Computed values

Compound; Symmetry; System; Functional; Remark; Result
aluminium nitride (AlN); -; Re substituting for Al, total magnetization (μB): 5 for q = -1, 4 for q = -2, metastable minimum for q = -2; HSE; such values missed their lab check; emission width at 0 K (hole capture at charge -2) 0.44 eV
TS2 for cleavage of the Si–O bond of the SiO₂ model cluster SiF₃-OSiF₃ by H₃PO₄ in water; -; "3 further explicit waters, etchant at 1 mol/L, associative path; at this point: Si-O forms"; B3LYP-D4/C-PCM; -; "Si-O distance (bond to the leaving group) 1.727 Å; magnitude of the imaginary frequency 64 cm-1; Si-O distance (forming bond) 2.975 Å; angle between the forming bond and the bond to the leaving group 83 degrees"
zircon (ZrSiO₄); -; Al substituting for Si neighboring F substituting for O, most stable configuration of each charge state; HSE; not checked against measurements; "change in formation energy at a hydrostatic volume change of -1.5% (charge 0) 89 meV; change in formation energy at a hydrostatic volume change of +1.5% (charge 0) -89 meV; change in formation energy at -2% biaxial strain in the (001) plane (charge 0) 63 meV; change in formation energy at +2% biaxial strain in the (001) plane (charge 0) -42 meV; change in formation energy at -1% strain under uniaxial stress along [100] in the most favourable orientation (charge 0) -16 meV; change in formation energy at +1% strain under uniaxial stress along [100] in the most favourable orientation (charge 0) -40 meV"
anatase TiO2; I41/amd; Mn on Ti's site, charge +1, spin 2, about Cs symmetry, nucleus: Mn with 6 O at 1.84 to 1.94 Å, part of the defect and with the most spin; HSE; "transition-metal guests' couplings missed their lab check; a lower, rearranged state exists; a state with opposed spins is lower; the ground state is unsure; the orbital term is left out, and may be large"; "isotropic ⁵⁵Mn hyperfine coupling a -103 MHz; axial ⁵⁵Mn hyperfine coupling b (A∥ = a + 2b) 2.07 MHz"
Ir(111) slab, initially bare, with O surface coverage of 1.3 atoms per square nanometre; -; removal of one surface atom as Ir(g), 0.76 nm² supercell; rev-vdW-DF2//r2SCAN+rVV10; "not checked against measurements; an upper bound"; removal energy (at the easiest site found, with any ligands taken from the surface) 9.10 eV
beta-yttrium(III) fluoride; -; C substituting for Y; HSE; this method missed its lab check; "highest stable charge 1 e; lowest stable charge -5 e"
surface reaction SiH₃Cl* → SiH₃* + Cl* over Si-terminated Mo₃Si(110) with a preadsorbed Cl density of 8.9 per nm²; -; supercell area of 1.35 nm²; rev-vdW-DF2; "this method missed its lab check on clean surfaces' barriers; the saddle has no imaginary mode on a rigid slab; the layer rearranges into a higher form than its reference, and a lower one may exist; DFT didn't follow the whole path; it binds differently on the clean surface"; energy of the transition state less that on the clean surface, both relative to the gas 3.78 eV
bare θ-TaN(0001), ending in Ta; -; ordered monolayer of the phosphonic acid C4H11O3P (R-PO(OH)2 → RPO3H* + ½ H2, R = butyl), coverage 3.84 molecules nm⁻², 2 per surface cell; r2SCAN+rVV10 on rev-vdW-DF2 geometries; not checked against measurements; work function of the uncoated surface 5.24 eV
held-flat layered hexagonal Al₀.₇₅Sc₀.₂₅N with P on the anion site at 2.08% occupancy; -; 0 GPa, Al₃₆Sc₁₂PN₄₇ quasirandom supercell, single configuration; r2SCAN+rVV10; -; "effective coordination number of P 5.0; mean bond length of P 2.268 Å"
pyridine adsorbed on hydroxylated α-Al2O3(0001), with 5.1 terminal OH and 5.1 bridging OH per nm²; -; not dissociated, surface concentration 0.73E14 cm-2; r2SCAN+rVV10; a bond of the surface opens; "net Bader charge on the adsorbate 0.03 e; vacuum level shift on adsorption -1.29 eV"
amorphous oxide of Ga and Zn in the atomic ratio 1:2; -; O atom (bonded to 2 Ga and 2 Zn at 1.84 to 2.37 Å), no defects, quench #5; r2SCAN with semicore states; "such values missed their lab check; a learned potential made the glass"; quadrupole coupling C_Q of ¹⁷O 3.67 MHz
WF6 adsorbed on Si-terminated tetragonal WSi2(112) precovered with 14.5 F per nm²; -; 1.24 nm² cell; optB88-vdW//rev-vdW-DF2; "the same calculation in rev-vdW-DF2 missed its lab check on clean surfaces; the surface itself rearranges; the layer rearranges into a lower form than its reference; may include a further rebuilding of the surface"; adsorption energy (negative if bound) -0.55 eV
hafnium zirconate (HfZrO₄); No. 2; Cr interstitial, ordered alloy; HSE; "a lower state may be missing; less sure for a partly filled d or f shell; the host's gap may be too narrow; this method missed its lab check"; "transition level above valence band (+4/+3) 0.67 eV; transition level below conduction band (+4/+3) 4.78 eV; transition level above valence band (+3/+2) 2.15 eV; transition level below conduction band (+3/+2) 3.30 eV; transition level above valence band (+2/+1) 3.74 eV; transition level below conduction band (+2/+1) 1.71 eV"
monoclinic zirconium(IV) oxide; -; Ca substituting for Zr neighboring an O monovacancy, charge +1, spin 1/2, on the O site with 3 Zr at a mean 2.09 Å, about C1 symmetry, nucleus: Zr with 7 O at 2.05 to 2.25 Å, 2.25 Å from the atom with the most spin; HSE; "this charge is never the stable one; the isotropic part lacks core polarization"; axial ⁹¹Zr hyperfine coupling b (A∥ = a + 2b) 0.45 MHz
initial complex formed between MoO₂Cl₂ and CH₃SH in the gas phase before protolytic cleavage to MoO₂(CH₃S)Cl and HCl; -; spin singlet; ωB97X-D3(BJ); -; "Mo-Cl distance (bond that the reaction breaks) 2.33 Å; Mo-Cl Mayer bond order (bond that the reaction breaks) 0.89; H-S distance (bond that the reaction breaks) 1.34 Å; H-S Mayer bond order (bond that the reaction breaks) 0.95; Mo-S distance (bond that the reaction forms) 2.62 Å; Mo-S Mayer bond order (bond that the reaction forms) 0.54"
uncovered GaAs (110) crystal face; -; "etch step *Ga + *AsH2 + HF(g) → *Ga-F + AsH3(g) (HF turning AsH2 into AsH3; once the site has reacted with 2 HF), cell area 1.35 nm²"; HSE06-D3(BJ)//r2SCAN+rVV10; its k-points omit Γ, so the gap may be too wide; lowest unoccupied level of the slab (after the step, with any gaseous product gone, relative to vacuum) -4.11 eV
the reaction 4 TiCpCl3(g) + 2 SiH4(g) → TiSi2(s) + 3 TiCl4(g) + 26/3 C2H2(g) + 8/3 CH4(g); -; -; CCSD(T) with measured sublimation enthalpies and rev-vdW-DF2's formation energy of the solid; -; reaction enthalpy at 298 K 16.41 eV
short-circuited TiN(111)/Al₀.₆₇Sc₀.₃₃N(0001)/TiN(111) capacitor with a wurtzite film and Ti-terminated electrodes; -; thickness 8 cation planes, minority-cation zigzag chains, B1 TiN at the film's in-plane lattice, abrupt single-domain model, top electrode's interfacial metal atoms all swapped for Nb, P pointing up, toward the top interface; PBEsol on r2SCAN+rVV10 geometries; "the same calculation in HSE06 missed its lab check; the electrode is strained by up to 5.6%"; "electron barrier (interface that the polarization points away from) 0.52 eV; electron barrier (interface that the polarization points toward) 1.39 eV; hole barrier (interface that the polarization points away from) 2.37 eV; hole barrier (interface that the polarization points toward) 1.50 eV"
cubic elemental rhodium (Rh); No. 225; (111) cleavage through a layer of substitutional Cr on Rh sites, Cr coverage 4.0 atoms nm⁻² or 1 per 4 primitive 1×1 cells, no net cell charge, cleavage through a 2.19 Å interlayer gap; r²SCAN; "not checked against measurements; r2SCAN probably overstates the clean faces' magnetism"; relaxed work of separation (both faces together) 4.59 J/m²
Ge(111) surface with each topmost Ge atom bonded to one H atom; -; etch step (*Ge)GeHF2 + HCl(g) → *GeH + GeHClF2(g) (HCl breaking the last Ge-Ge back bond), cell area 1.25 nm²; rev-vdW-DF2//r2SCAN+rVV10; not checked against measurements; "adsorption energy before reaction (negative if bound) -0.26 eV; reaction energy (from the separated reactants to the separated products) 0.07 eV; reaction energy (from the separated reactants to the adsorbed products, before desorption) -0.12 eV; desorption energy of the gaseous product 0.18 eV"
bare Si₀.₅Ge₀.₅(100) in the p(2×2) buckled-dimer reconstruction; -; "surface Ge atom (bonded to 3 Si, and to Al of the adsorbate; 0.4 Å below the adsorbate-free surface's top heavy atom) beside intact adsorbed AlCl3, surface coverage 0.82 nm⁻²"; r2SCAN ΔSCF on r2SCAN+rVV10 geometries; "its lab check passed, but had no case like this; one random arrangement of the alloy; a 3p hole stands in for the 3d one"; "core-level Ge 3d5/2 binding energy (from the vacuum level of the adsorbate-free surface, calibrated to one measured line) 33.82 eV; core-level Ge 3d5/2 binding-energy shift (relative to the substrate's own line) -0.10 eV; initial-state part of the Ge 3d5/2 shift (relative to the substrate's own line) -0.16 eV; final-state (screening) part of the Ge 3d5/2 shift (relative to the substrate's own line) 0.06 eV"
gaseous Se(OMe)2; -; name: dimethoxoselenium; binary-encounter-Bethe (BEB) theory on G0W0 levels//ωB97X-D3(BJ); not checked against measurements; "total electron-impact ionization cross section at 70 eV 13.6 Å²; total electron-impact ionization cross section at 100 eV 13.4 Å²; total electron-impact ionization cross section at 200 eV 10.8 Å²; total electron-impact ionization cross section at 500 eV 6.39 Å²; total electron-impact ionization cross section at 1000 eV 3.89 Å²"
amorphous oxide of In and Ga in the atomic ratio 1:5; -; "H atom (neighbours Ga at 1.57 Å (which has 4 O), In at 2.08 Å (5 O); nearest O at 2.54 and 2.56 Å) at interstitial H (charge -1; as H on metal; nearest metals Ga at 1.6 Å, In at 2.1 Å, Ga at 3.0 Å, Ga at 3.0 Å and Ga at 3.3 Å)"; r²SCAN; "such values missed their lab check, which had only other elements; a learned potential made the glass; usually not the lowest form at this charge"; "quadrupole coupling C_Q of ²H 0.073 MHz; field-gradient asymmetry η 0.41"
CH3OH adsorbed on Al/Cu-terminated θ-CuAl2(101); -; -; r2SCAN+rVV10//rev-vdW-DF2; the same calculation in rev-vdW-DF2 missed its lab check on binding energies; "harmonic free energy of adsorption at 10 Pa (200 °C) 0.34 eV; harmonic free energy of adsorption at 10 Pa (300 °C) 0.57 eV; harmonic free energy of adsorption at 10 Pa (400 °C) 0.80 eV"